| Formula | System | Functional | Remark | Result |
|---|---|---|---|---|
| Si2Cl6 adsorbed on the CH2CHCH2-precovered (2.6 nm⁻²), Co/Si-terminated CoSi(100) surface | simulation cell of 1.17 nm² in the surface plane | rev-vdW-DF2 | this method missed its lab check on clean surfaces; it may split as it lands | ΔE_ads (negative for stable adsorption) -1.52 eV |
| AcOH/Ag(111) (clean surface) | non-dissociative adsorption, θ = 0.87 nm⁻² | vdW-DF2 | the same calculation in r2SCAN+rVV10 missed its lab check | binding energy to the surface (negative if bound) -0.31 eV |
| BCl3/IrO2(110), clean surface | non-dissociative adsorption, θ = 0.83 nm⁻² | r2SCAN+rVV10 | this method missed its lab check; the thin slab distorts; at best metastable, as a reacted form is lower in r2SCAN+rVV10 | binding energy to the surface (negative if bound) -2.37 eV |
| N2H4 on the clean rutile SnO2(110) surface | non-dissociative adsorption, θ = 0.78 nm⁻² | ωB97M-V//r2SCAN+rVV10 | depends on the slab's thickness | binding energy to the surface (negative if bound) -2.55 eV |
| InMe3 adsorbed on fluorinated wurtzite ZnO(0001), with 5.6 bridging F per nm² | non-dissociative adsorption, θ = 0.92 nm⁻² | ωB97M-V//r2SCAN+rVV10 | not checked against measurements; the slab has an unscreened polarization field; at best metastable, as a reacted form is lower in r2SCAN+rVV10; a bond of the surface opens | binding energy to the surface (negative if bound) -1.34 eV |
| Al(C2H5)3 on Al/Cu-terminated θ-CuAl2(101) | - | optB88-vdW//rev-vdW-DF2 | the same calculation in rev-vdW-DF2 missed its lab check; some starts fell apart, so it may be short-lived | ΔE_ads (negative for stable adsorption) -1.23 eV; formation energy with Al(s), CH4(g) and H2(g) as reference states 2.97 eV |
| atomic N adsorbed on fluorinated hexagonal La2O3(0001), with 15.0 F per nm² | adsorbate density 0.83 nm^-2 | rev-vdW-DF2//r2SCAN+rVV10 | not checked against measurements; one of several forms of this termination; the surface is metastable, as it has a lower form; a bond of the surface opens | binding energy to the surface (negative if bound) -2.29 eV; energy of adsorption from half an isolated N2 molecule 2.87 eV |
| BH3 adsorbed on Mo(110) precovered with 4.5 N(CH3)2 per nm² | 1.12 nm² cell | r2SCAN+rVV10//rev-vdW-DF2 | the same calculation in rev-vdW-DF2 missed its lab check on clean surfaces; the layer rearranges into a higher form than its reference, and a lower one may exist | ΔE_ads (negative for stable adsorption) -2.53 eV; ΔΔE_ads vs. clean surface (positive = weaker binding) 0.65 eV |
| adsorbed OH on β-Si3N4(0001) terminated with 6.0 Cl plus 6.0 NH per nm² | non-dissociative adsorption, θ = 0.67 nm⁻² | ωB97M-V//r2SCAN+rVV10 | not checked against measurements; at best metastable, as a reacted form is lower in r2SCAN+rVV10 | binding energy to the surface (negative if bound) -0.20 eV |
| SiH2Cl2 on Si-terminated Mo3Si(110) with 7.4 Br atoms per nm² preadsorbed | simulation cell of 1.35 nm² in the surface plane | RPBE//rev-vdW-DF2 | the same calculation in rev-vdW-DF2 missed its lab check on clean surfaces | ΔE_ads (negative for stable adsorption) 0.27 eV |
| MoO2Cl2 adsorbed on fluorinated rutile GeO2(110) with 5.6 terminal and 5.6 bridging F per nm² | non-dissociative adsorption, θ = 0.93 nm⁻² | r2SCAN+rVV10 | not checked against measurements; depends on the slab's thickness; at best metastable, as a reacted form is lower in r2SCAN+rVV10 | binding energy to the surface (negative if bound) -0.50 eV |
| SiH2Cl2/NiO(100), clean surface | non-dissociative adsorption, θ = 0.73 nm⁻² | r2SCAN+rVV10 | not checked against measurements; no Hubbard U | binding energy to the surface (negative if bound) -1.68 eV |
| N2 adsorbed on amorphous HfO2 with 6.7 F per nm² | non-dissociative adsorption, θ = 0.84 nm⁻² | ωB97M-V//r2SCAN+rVV10 | not checked against measurements; one small patch, and a learned potential made the glass; the surface is metastable, as it has a lower form | binding energy to the surface (negative if bound) -0.38 eV |
| SiCl4 adsorbed at 7.6 O nm⁻² precoverage on the Ni-terminated δ-Ni2Si(100) surface (axes b<a<c) | simulation cell of 1.05 nm² in the surface plane | rev-vdW-DF2 | this method missed its lab check on clean surfaces; the surface itself rearranges; the layer rearranges into a lower form than its reference; may include a further rebuilding of the surface | ΔE_ads (negative for stable adsorption) -0.71 eV; ΔΔE_ads vs. clean surface (positive = weaker binding) 0.24 eV |
| Al(C2H5)2Cl on Al-terminated NiAl(100) | - | rev-vdW-DF2 | this method missed its lab check; some starts fell apart, so it may be short-lived | ΔE_ads (negative for stable adsorption) -2.09 eV; ΔEf [Al(s), CH4(g), HCl(g), H2(g) reference] -0.36 eV |
| Rh(acac)3 adsorbed on O-precovered Rh(211) (5.6 O/nm²) | 1.78 nm² cell, acac: acetylacetonate | rev-vdW-DF2 | this method missed its lab check on clean surfaces | ΔE_ads (negative for stable adsorption) -1.47 eV; ΔΔE_ads vs. clean surface (positive = weaker binding) 1.36 eV |